Simulation summary

(2×1)-reconstructed Si0.5Ge0.5(100) with each dimer atom capped by a single Cl, surface Ge atom (bonded to 2 Si and Ge, and to C of the adsorbate; 1.9 Å below the adsorbate-free surface's top heavy atom) beside reacted ZnEt2 (split into C2H5ClZn (with Cl from the slab, on Cl) and C2H5 (on Ge)), coverage 0.82 per nm²; r²SCAN+rVV10 (remark: one random arrangement of the alloy; other products may be lower); shortest Ge–Si bond 2.43 Å; length of the longest germanium–silicon bond 2.45 Å; germanium–germanium bond length 2.46 Å; Ge–C(ads) bond length 1.98 Å